Computed values

According to r²SCAN, BaAuGa [P6₃/mmc] has a resistivity times mean free path along worst axis of 53.0 ×10⁻¹⁶ Ω m².

At the r²SCAN level, Mg8Ir2Pd [Immm] shows a bulk modulus of 79 GPa.